rhombohedral K₄Pu₃ZrTe₈ (R3̄m) was studied in r2SCAN+rVV10, where its net moment equals 1.00 μB per atom.
Within r2SCAN+U, Cu2MnO5 (P-1) is found to have a net moment of 0.00 μB per atom.
Within DFT (r2SCAN), Zr6PdZn5 (Immm) is found to have a net moment of 0.00 μB per atom.
Within r2SCAN+U+rVV10, monoclinic TlCuHgCl₅ (C2/c) is found to have a net moment of 0.00 μB per atom.
tetragonal MgFePd₄Ga₂ (P4/mmm) was studied in DFT (r2SCAN), where its net moment equals 0.00 μB per atom.
rhombohedral Ca₄Pu₃ZrN₈ (R3̄m) was studied in DFT (r2SCAN), where its net moment equals 0.75 μB per atom.
Within DFT (r2SCAN), monoclinic Ca₃Pu₂MoN₆ (C2/m) is found to have a net moment of 0.00 μB per atom.
rhombohedral EuZr₄(PO₄)₆ (R3̄) was studied in DFT (r2SCAN), where its net moment equals 0.20 μB per atom.
Within DFT (r2SCAN), monoclinic Fe₃NiP₈ (P2/m) is found to have a net moment of 0.00 μB per atom.
Within DFT (r2SCAN), tetragonal FeAuAl₂ (P4/mmm) is found to have a net moment of 0.00 μB per atom.
orthorhombic Zr₆MnFe₅ (Immm) was studied in DFT (r2SCAN), where its net moment equals 0.60 μB per atom.
Within r2SCAN+rVV10, cubic PdCr₂Te₄ (Fd3̄m) is found to have a net moment of 0.79 μB per atom.
monoclinic TlNpBr₅ (C2/c) was studied in r2SCAN+U, where its net moment equals 0.43 μB per atom.
tetragonal Ni₁₅PdAl₄ (P4/mmm) was studied in DFT (r2SCAN), where its net moment equals 0.31 μB per atom.
Within r2SCAN+U, monoclinic Na₅MoO₅ (C2/m) is found to have a net moment of 0.00 μB per atom.
Within r2SCAN+rVV10, monoclinic TlNiNpSe₃ (P2₁/m) is found to have a net moment of 0.00 μB per atom.
tetragonal La₂Fe₁₄B (P4₂/mnm) was studied in DFT (r2SCAN), where its net moment equals 2.00 μB per atom. As measured, La2Fe14B (phase not stated) has a saturation moment per atom of 1.8 μB (single crystal, 4.2 K).
orthorhombic Gd₃TaO₇ (Pnma) was studied in DFT (r2SCAN), where its net moment equals 0.00 μB per atom.
V2RhIr (Cmmm) was studied in DFT (r2SCAN), where its net moment equals 0.00 μB per atom.
Within DFT (r2SCAN), CuInCr4S8 (F-43m) is found to have a net moment of 0.00 μB per atom.
Within DFT (r2SCAN), monoclinic V₆Mo₃Cr (P2₁/m) is found to have a net moment of 0.04 μB per atom.
Within DFT (r2SCAN), orthorhombic Ac₃NpO₇ (Cmcm) is found to have a net moment of 0.18 μB per atom.
Within r2SCAN+U, orthorhombic CaMnO₃ (Cmcm) is found to have a net moment of 0.60 μB per atom.
Within DFT (r2SCAN), Ni3Pt4 (R3) is found to have a net moment of 0.60 μB per atom.
Within DFT (r2SCAN), orthorhombic Rb₅KF₇ (Cmcm) is found to have a net moment of 0.08 μB per atom.
Within DFT (r2SCAN), monoclinic NiCoSb₂S₂ (P2₁) is found to have a net moment of 0.17 μB per atom.
Within DFT (r2SCAN), monoclinic Ti₃CoZn (P2₁/m) is found to have a net moment of 0.00 μB per atom.
Within DFT (r2SCAN), monoclinic Eu(OH)F (C2/m) is found to have a net moment of 1.75 μB per atom.
Within r2SCAN+rVV10, rhombohedral Tl₄Y₃PuSe₈ (R3̄m) is found to have a net moment of 0.00 μB per atom.
La6MgIn (P4/mmm) was studied in DFT (r2SCAN), where its net moment equals 0.00 μB per atom.
Within DFT (r2SCAN), orthorhombic Sc₆CoZn₅ (Cmmm) is found to have a net moment of 0.00 μB per atom.
Within DFT (r2SCAN), cubic Laves phase LaRu₂ is found to have a net moment of 0.00 μB per atom.